When TiCu3 (P63/mmc) is calculated with DFT-PBEsol, the B_0 is 157 GPa.
We ran SevenNet-l3i5 (machine-learned potential) on orthorhombic Y5SbBi4 (Immm) and found that its B_0 is 55 GPa.
When monoclinic Na2ScSbS4 (P2/m) is calculated with PET-OMat-S+D3(BJ) (machine-learned potential), the B_0 is 52 GPa.
When cubic ZrRhAs (F-43m) is calculated with DFT-PBEsol, the B_0 is 164 GPa.
We ran DFT-PBEsol on rhombohedral YPt2Al (R-3m) and found that its B_0 is 118 GPa.
When tetragonal ordered Hg0.5Zn0.5Te (I-42d) is calculated with DFT-r2SCAN, the B_0 is 45 GPa.
We ran DFT-PBEsol on monoclinic ordered BeZnTe0.5Se1.5 (Pm) and found that its B_0 is 66 GPa.
When tetragonal Co2Pt3Cu (P4/mmm) is calculated with DFT-PBEsol, the B_0 is 242 GPa.
We ran DFT-r2SCAN on trigonal ZrTa3W8 (P3m1) and found that its B_0 is 255 GPa.
When trigonal Co5Ni3Ag2 (P3m1) is calculated with PET-OMat-S (machine-learned potential), the B_0 is 162 GPa.
We ran PET-OMat-S+D3(BJ) (machine-learned potential) on monoclinic ordered Cs0.5Rb0.5SbS2 (C2) and found that its B_0 is 16 GPa.
When HfTa2N (P4/nmm) is calculated with PET-OMAD-S (machine-learned potential), the B_0 is 202 GPa.